| Formula | Symmetry | System | Method | Result |
|---|---|---|---|---|
| 2H-copper(I) aluminate | No. 194 | -4.5% [0001] uniaxial strain, lateral dimensions fixed | PBEsol | energy relative to the unstrained cell 41.99 meV/atom |
| V3CrO8 | C2/m | +3% biaxial strain in the (100) plane | PET-OMat-S (machine-learned potential) | energy relative to the unstrained cell 13.73 meV/atom; mean in-plane stress, positive in tension 7.550 GPa |
| InN2Y | No. 129 | biaxially strained by -0.75% in the (001) plane | PBEsol | energy relative to the unstrained cell 1.536 meV/atom; mean in-plane stress, positive in tension -2.280 GPa |
| Fe2Pt3 | No. 166 | biaxially strained by -0.5% in the (0001) plane | SevenNet-0 (machine-learned potential) | energy relative to the unstrained cell 1.579 meV/atom; mean in-plane stress, positive in tension -3.776 GPa |
| MgPb2S2Se | No. 71 | biaxially strained by -1.2% in the (001) plane | PBE | energy relative to the unstrained cell 2.381 meV/atom; mean in-plane stress, positive in tension -1.256 GPa |
| GeSn | No. 44 | biaxially strained by -0.5% in the (001) plane | PET-OMAD-S (machine-learned potential) | energy relative to the unstrained cell 0.318 meV/atom; mean in-plane stress, positive in tension -0.357 GPa |
| AgSn3 | No. 221 | +4.5% [001]/[110] shear strain | SevenNet-0 (machine-learned potential) | energy relative to the unstrained cell 0.140 meV/atom; shear stress 0.045 GPa |
| W2Zr | No. 227 | biaxially strained by -3.6% in the (001) plane | MACE-MPA-0 (machine-learned potential) | energy relative to the unstrained cell 49.45 meV/atom; mean in-plane stress, positive in tension -11.92 GPa |
| AlInN4Y2 | No. 115 | uniaxially strained by +1% along [100] | r2SCAN | energy relative to the unstrained cell 0.484 meV/atom; uniaxial stress, positive in tension 1.060 GPa |
| C3Si2 | No. 119 | uniaxially strained by +2.4% along [001] | CHGNet 0.3.0 (machine-learned potential) | energy relative to the unstrained cell 2.870 meV/atom; uniaxial stress, positive in tension 4.247 GPa |
| wurtzite AlN | P63mc | +2% uniaxial strain along [0001], other dimensions held | MEAM (force field) | energy relative to the unstrained cell 4.605 meV/atom; uniaxial stress, positive in tension 6.989 GPa |
| GaN8ScY6 | No. 10 | biaxially strained by -2.4% in the (001) plane | PET-OMAD-S (machine-learned potential) | energy relative to the unstrained cell 18.36 meV/atom; mean in-plane stress, positive in tension -9.543 GPa |
| AsIn3P2 | No. 119 | biaxially strained by +1.6% in the (100) plane | PET-OMat-S (machine-learned potential) | energy relative to the unstrained cell 4.840 meV/atom; mean in-plane stress, positive in tension 1.731 GPa |
| cubic lanthanum aluminum oxide | No. 221 | uniaxially strained by -3% along [110] | PET-OMAD-S (machine-learned potential) | energy relative to the unstrained cell 11.39 meV/atom; uniaxial stress, positive in tension -11.35 GPa |
| GeMgO6SiZn | No. 146 | +1% [0001] uniaxial strain, lateral dimensions fixed | rigid-ion Morse (force field) | energy relative to the unstrained cell 0.984 meV/atom; uniaxial stress, positive in tension 3.302 GPa |
| GaAl3O6 | R3 | -2.4% biaxial strain in the (0001) plane | SevenNet-l3i5 (machine-learned potential) | energy relative to the unstrained cell 17.37 meV/atom; mean in-plane stress, positive in tension -13.24 GPa |